Calculations on the reaction HfCp2* → Hf(Cp)* + (Cp)* on Si-terminated HfSi(210) (axes b < c < a) with rev-vdW-DF2 (remark: DFT didn't follow the whole path) yield a TS Hf···C distance (bond cleavage) of 2.90 angstrom, a TS imaginary mode frequency with a frozen slab (absolute value) of 76 1/cm, a net Bader charge of the adsorbate at the transition state of 0.09 e and an E_ZPE(TS) − E_ZPE(IS) of -0.04 eV.